Calculated properties

tetragonal VPd$_{7}$ (#139) (+2% uniaxial deformation along [110]) was studied in r2SCAN meta-GGA (remark: without LO-TO splitting), where its highest Γ-point phonon frequency equals 229 1/cm.

Heusler ScPd$_{2}$In (constrained to the TiPd$_{2}$In lattice) was studied in r2SCAN meta-GGA (remark: without LO-TO splitting), where its highest Γ-point phonon frequency equals 237 1/cm.

Within PET-MAD-S 1.6 (machine-learned potential), orthorhombic tantalum digermanide (#70) (remark: without LO-TO splitting) is found to have a highest Γ-point phonon frequency of 265 1/cm.

hexagonal ScC$_{2}$ (#191) (constrained to the ScB$_{2}$ lattice) was studied in PET-OMAD-S (machine-learned potential) (remark: without LO-TO splitting), where its highest Γ-point phonon frequency equals 429 1/cm.

Within GGA-PBEsol, tetragonal Cu$_{2}$AlBSe$_{4}$ (#82) (+3% strain along [001], no Poisson relaxation) (remark: without LO-TO splitting) is found to have a highest Γ-point phonon frequency of 526 1/cm.

Within HSE06+D3, monoclinic GaSBr (#12) (remark: without LO-TO splitting) is found to have a highest Γ-point phonon frequency of 367 1/cm.

Within GGA-PBEsol, orthorhombic ZnBiTe (#31) (remark: without LO-TO splitting) is found to have a highest Γ-point phonon frequency of 148 1/cm.

trigonal Cd$_{3}$BeS$_{2}$Te$_{2}$ (#156) (at 6 GPa) was studied in HSE06 hybrid DFT (remark: without LO-TO splitting), where its highest Γ-point phonon frequency equals 617 1/cm.

tetragonal MgIn$_{2}$GeN$_{4}$ (#121) ((100) biaxial strain, ε = -0.5%) was studied in GGA-PBEsol (remark: without LO-TO splitting), where its highest Γ-point phonon frequency equals 681 1/cm.

cubic CoPt$_{3}$ (#221) (ε$_{biax}$ = +3% in the (001) plane, all other strains zero) was studied in r2SCAN meta-GGA (remark: without LO-TO splitting), where its highest Γ-point phonon frequency equals 173 1/cm.

tetragonal lanthanum copper oxytelluride (#129) (constrained to the AcCuOTe lattice) was studied in HISS (remark: without LO-TO splitting), where its highest Γ-point phonon frequency equals 410 1/cm.

Within GGA-PBEsol, InGa5Sb6 (P3m1) (-2% biaxial strain in the (10-10) plane) (remark: without LO-TO splitting) is found to have a highest Γ-point phonon frequency of 223 1/cm.

Within r²SCAN+D3(BJ)-ATM, Sn2HfS3Se3 (P3m1) (remark: without LO-TO splitting) is found to have a highest Γ-point phonon frequency of 333 1/cm.

trigonal Ta$_{5}$W (#164) (at 4 GPa) was studied in EAM (force field) (remark: without LO-TO splitting), where its highest Γ-point phonon frequency equals 169 1/cm.

LiBaSF (P4/nmm) was studied in GGA-PBEsol (remark: without LO-TO splitting), where its highest Γ-point phonon frequency equals 438 1/cm.

tetragonal germanium carbide (#136) was studied in GAM (remark: without LO-TO splitting), where its highest Γ-point phonon frequency equals 785 1/cm.

Within HSE03, L12 Fe$_{3}$Ga ((001) biaxial strain, ε = +1%) (remark: without LO-TO splitting) is found to have a highest Γ-point phonon frequency of 292 1/cm.

orthorhombic titanium diselenide (#62) was studied in r2SCAN meta-GGA (remark: doubtful: it relaxed to a cell whose proportions differ from the given one's by over 8%; without LO-TO splitting), where its highest Γ-point phonon frequency equals 271 1/cm.

Within MACE-MPA-0 (machine-learned potential), trigonal HfNbSi$_{2}$C$_{4}$ (#156) ((0001) biaxial strain, ε = -2.25%) (remark: without LO-TO splitting) is found to have a highest Γ-point phonon frequency of 690 1/cm.

cubic InSnSb (#216) was studied in r2SCAN meta-GGA (remark: without LO-TO splitting), where its highest Γ-point phonon frequency equals 99 1/cm.

La2AuAl7 (P4mm) was studied in HISS (remark: without LO-TO splitting), where its highest Γ-point phonon frequency equals 405 1/cm.

tetragonal europium digermanide (#139) was studied in GGA-PBEsol (remark: without LO-TO splitting), where its highest Γ-point phonon frequency equals 236 1/cm.

monoclinic K$_{4}$H$_{2}$ClBr (#10) (at 8 GPa) was studied in r2SCAN meta-GGA (remark: without LO-TO splitting), where its highest Γ-point phonon frequency equals 910 1/cm.

B2AsN (P-4m2) (+1% biaxial strain in the (001) plane) was studied in HSE06 hybrid DFT (remark: without LO-TO splitting), where its highest Γ-point phonon frequency equals 878 1/cm.

tetragonal Sn$_{8}$PbSi (#82) (constrained to the Sn$_{8}$GeSi lattice) was studied in GGA-PBEsol (remark: without LO-TO splitting), where its highest Γ-point phonon frequency equals 334 1/cm.

MoNi (P4/nmm) (on the lattice of TaNi) was studied in r2SCAN meta-GGA (remark: without LO-TO splitting), where its highest Γ-point phonon frequency equals 176 1/cm.

Ag3CuIn2 (Pm) was studied in r2SCAN meta-GGA (remark: without LO-TO splitting), where its highest Γ-point phonon frequency equals 173 1/cm.

Within PET-OMat-S (machine-learned potential), Ba2OS (R-3m) (remark: without LO-TO splitting) is found to have a highest Γ-point phonon frequency of 279 1/cm.

tetragonal Y$_{3}$Ag$_{2}$Ga (#123) was studied in HSE12s (remark: without LO-TO splitting), where its highest Γ-point phonon frequency equals 157 1/cm.

NaLiSe (F-43m) was studied in GGA-PBEsol (remark: without LO-TO splitting), where its highest Γ-point phonon frequency equals 246 1/cm.

Within GGA-PBEsol, trigonal NiPd$_{3}$In$_{2}$ (#164) (remark: without LO-TO splitting) is found to have a highest Γ-point phonon frequency of 199 1/cm.

Within PET-OMat-S (machine-learned potential), tetragonal ZnPbAs$_{2}$ (#122) (remark: without LO-TO splitting) is found to have a highest Γ-point phonon frequency of 223 1/cm.